DFT results

Compound	Space group	Theory	Shear modulus (Hill average) [GPa]	Young's modulus (Hill average) [GPa]	Poisson's ratio (Hill average)	Longitudinal speed of sound in a polycrystal [km/s]	Transverse speed of sound in a polycrystal [km/s]	Elastic Debye temperature [K]
Ti2VCN2	Immm	PET-OMat-S (machine-learned potential)	169.3	421.3	0.244	9.586	5.578	870.0